compound & symmetry & case & method & lattice constant a [Å] & c-axis lattice parameter [Å] & mass density [g/cm3] & average nearest-neighbor distance ⟨d$_{NN}$⟩ [Å] & shortest bond length from Al to its first coordination sphere [Å] & longest Al–X distance (X = first-shell neighbor) [Å] \\
\hline
trigonal InAlPAs & P3m1 & +3% [11$\bar{2}$0] uniaxial strain & DFT (PBE) & 4.108 & 6.774 & 4.076 & 2.498 & 2.463 & 2.503 \\